Computed values

When an O vacancy with one H 2.2 Å away (charge 0; as H on metal; the missing O was bonded to 2 Ga and 1 Zn; the metals nearest to the vacant site are Ga at 1.8 Å, Ga at 2.0 Å, Zn at 2.4 Å, Ga at 3.1 Å and Ga at 3.1 Å) in amorphous Ga-Zn oxide (Ga:Zn = 5:1) is calculated with r²SCAN (remark: not checked against measurements; a learned potential made the glass; this form is never the stable one in HSE06), the standard deviation of the whole ESR pattern from In, Ga and H hyperfine splittings is 43.8 mT, the standard deviation of the whole ESR pattern from In, Ga and H hyperfine splittings (without the nucleus that adds most) is 21.1 mT and the participation ratio of the spin (as a share of a cell of about 170 atoms) is 0.046.
When an O vacancy holding one H (charge 0; with one electron trapped on metals) in a-InGaZnO4 is calculated with HSE06 on r2SCAN geometries (remark: not checked against measurements; a learned potential made the glass; such forms are almost never the stable ones; most sites may ionize in a larger cell; some sites aren't minima in HSE06; some sites ionize in HSE06; some sites have a separate and much higher structure than the next lower charge's), the standard deviation of the whole ESR pattern from In, Ga and H hyperfine splittings (mean over 34 sites) is 339.9 mT, the standard deviation of the whole ESR pattern from In, Ga and H hyperfine splittings (lowest of 34 sites) is 10.2 mT, the standard deviation of the whole ESR pattern from In, Ga and H hyperfine splittings (highest of 34 sites) is 818.8 mT and the scatter (1σ) of the standard deviation of the whole ESR pattern from In, Ga and H hyperfine splittings (over 34 sites) is 252.9 mT.
We ran LAK on r2SCAN geometries on an O vacancy holding one H (charge 0; as H on metal; the missing O was bonded to 1 In and 2 Ga; nearest metals Ga at 1.8 Å, In at 2.1 Å, Ga at 2.8 Å, In at 3.5 Å and Ga at 3.7 Å) in a-InGaO (In:Ga = 1:1) (remark: not checked against measurements; a learned potential made the glass; it may ionize in a larger cell; this form is never the stable one in HSE06) and found that its standard deviation of the whole ESR pattern from In, Ga and H hyperfine splittings is 151.9 mT, its standard deviation of the whole ESR pattern from In, Ga and H hyperfine splittings (without the nucleus that adds most) is 15.1 mT and its participation ratio of the spin (as a share of a cell of about 180 atoms) is 0.022.
We ran LAK on r2SCAN geometries on an O vacancy holding one H (charge 0; with one electron trapped on metals) in a-InZnO (In:Zn = 1:5) (remark: not checked against measurements; a learned potential made the glass; such forms are almost never the stable ones; most sites may ionize in a larger cell; some sites aren't minima in HSE06; some sites have a separate and much higher structure than the next lower charge's) and found that its standard deviation of the whole ESR pattern from In, Ga and H hyperfine splittings (mean over 9 sites) is 223.7 mT, its standard deviation of the whole ESR pattern from In, Ga and H hyperfine splittings (lowest of 9 sites) is 5.1 mT, its standard deviation of the whole ESR pattern from In, Ga and H hyperfine splittings (highest of 9 sites) is 671.2 mT and its scatter (1σ) of the standard deviation of the whole ESR pattern from In, Ga and H hyperfine splittings (over 9 sites) is 227.8 mT.
When an O vacancy (charge +1) in a-GaZnO (Ga:Zn = 1:1) is calculated with LAK on r2SCAN geometries (remark: not checked against measurements; a learned potential made the glass; such forms are almost never the stable ones; some sites may ionize in a larger cell; some sites aren't minima in HSE06), the standard deviation of the whole ESR pattern from In, Ga and H hyperfine splittings (mean over 37 sites) is 67.5 mT, the standard deviation of the whole ESR pattern from In, Ga and H hyperfine splittings (lowest of 37 sites) is 2.1 mT, the standard deviation of the whole ESR pattern from In, Ga and H hyperfine splittings (highest of 37 sites) is 175.2 mT and the scatter (1σ) of the standard deviation of the whole ESR pattern from In, Ga and H hyperfine splittings (over 37 sites) is 44.5 mT.
When an O vacancy (charge +1; the missing O was bonded to 2 In and 1 Ga; nearest metals In at 1.8 Å, In at 2.2 Å, Ga at 2.8 Å, In at 3.2 Å and In at 3.5 Å) in non-crystalline In–Ga–Zn oxide with [In]:[Ga]:[Zn] = 10:1:1 is calculated with HSE06 on r2SCAN geometries (remark: not checked against measurements; a learned potential made the glass; it may ionize in a larger cell; this form is never the stable one in HSE06), the standard deviation of the whole ESR pattern from In, Ga and H hyperfine splittings is 477.1 mT, the standard deviation of the whole ESR pattern from In, Ga and H hyperfine splittings (without the nucleus that adds most) is 21.0 mT and the participation ratio of the spin (as a share of a cell of about 180 atoms) is 0.027.
We ran LAK on r2SCAN geometries on an O vacancy (charge +1) in a-InGaO (In:Ga = 3:1) (remark: not checked against measurements; a learned potential made the glass; such forms are almost never the stable ones; most sites may ionize in a larger cell) and found that its standard deviation of the whole ESR pattern from In, Ga and H hyperfine splittings (mean over 16 sites) is 150.9 mT, its standard deviation of the whole ESR pattern from In, Ga and H hyperfine splittings (lowest of 16 sites) is 56.6 mT, its standard deviation of the whole ESR pattern from In, Ga and H hyperfine splittings (highest of 16 sites) is 583.3 mT and its scatter (1σ) of the standard deviation of the whole ESR pattern from In, Ga and H hyperfine splittings (over 16 sites) is 134.0 mT.